Calculated properties

Crystal; Space group; Functional; Result
Sr3Ca3Au4; Amm2; r2SCAN; DOS(EF) (with SOC) 0.66 per eV per atom
PuFe2Si2; C2/m; r2SCAN; DOS(EF) (with SOC) 0.91 per eV per atom
Pd7Pt; Fm-3m; r2SCAN; DOS(EF) (with SOC) 1.65 per eV per atom
Tl3FeO6; Cmc2_1; r2SCAN; DOS(EF) (with SOC) 0.04 per eV per atom
Mg12IrIn6; R-3; r2SCAN; DOS(EF) (with SOC) 0.32 per eV per atom
Pd3CuSb8; R-3; r2SCAN; DOS(EF) (with SOC) 0.35 per eV per atom
TaV2N; C2/m; r2SCAN; "DOS(EF) (with SOC) 0.51 per eV per atom; E_coh with spin-orbit coupling 6.23 eV per atom"
Cs2IBr8; P-1; r2SCAN+rVV10; DOS(EF) (with SOC) 0.12 per eV per atom
Mg4Ir2SnGe; P-6m2; r2SCAN; DOS(EF) (with SOC) 0.35 per eV per atom
La5Ni2Au; I4/mcm; r2SCAN; DOS(EF) (with SOC) 0.91 per eV per atom
PdGeIrO6; P-31c; r2SCAN; DOS(EF) (with SOC) 0.36 per eV per atom
Sc12Cu5Sn; Immm; r2SCAN; DOS(EF) (with SOC) 0.63 per eV per atom
Ba2RhIrIn4; Amm2; r2SCAN; DOS(EF) (with SOC) 0.46 per eV per atom
PtPb4; P4/nbm; r2SCAN; DOS(EF) (with SOC) 0.48 per eV per atom
Sc2Pt5Au; Pbam; r2SCAN; DOS(EF) (with SOC) 0.44 per eV per atom
Mg3NiPt2In3; P-62m; r2SCAN; DOS(EF) (with SOC) 0.31 per eV per atom
Ba3AuIn3; C2/m; r2SCAN; DOS(EF) (with SOC) 0.64 per eV per atom
Zr2Ta4C3P3; C2/c; r2SCAN; "DOS(EF) (with SOC) 0.23 per eV per atom; E_coh with spin-orbit coupling 7.18 eV per atom"
LaNpSn6; P4/mmm; r2SCAN; DOS(EF) (with SOC) 0.62 per eV per atom
Ti8Nb2CrSb5; I422; r2SCAN; DOS(EF) (with SOC) 0.80 per eV per atom
Hf6PtAl2; P-62m; r2SCAN; "DOS(EF) (with SOC) 0.71 per eV per atom; E_coh with spin-orbit coupling 5.91 eV per atom"
Sr3RhIn3Sn2; P-62m; r2SCAN; DOS(EF) (with SOC) 0.69 per eV per atom
Zr2Pt3CuSi4; P-4m2; r2SCAN; "DOS(EF) (with SOC) 0.29 per eV per atom; E_coh with spin-orbit coupling 5.80 eV per atom"
Ag6Au5Ga; Immm; r2SCAN; DOS(EF) (with SOC) 0.28 per eV per atom
VNi4Pt3; I4/mmm; r2SCAN; "DOS(EF) (with SOC) 0.80 per eV per atom; E_coh with spin-orbit coupling 5.01 eV per atom"
Ag4InBi; F-43m; r2SCAN; DOS(EF) (with SOC) 0.24 per eV per atom
Sc8AsP3Te3; R-3m; r2SCAN; DOS(EF) (with SOC) 0.50 per eV per atom
Pd3Ag4Au4; Immm; r2SCAN; DOS(EF) (with SOC) 0.29 per eV per atom
CaYIr2Ge4; Immm; r2SCAN; DOS(EF) (with SOC) 0.31 per eV per atom
Ag5Au; P4/mmm; r2SCAN; DOS(EF) (with SOC) 0.26 per eV per atom
HgPtAsO6; P-31c; r2SCAN; DOS(EF) (with SOC) 0.43 per eV per atom
Hf2Nb2Zn; I4/mmm; r2SCAN; "DOS(EF) (with SOC) 1.06 per eV per atom; E_coh with spin-orbit coupling 5.36 eV per atom"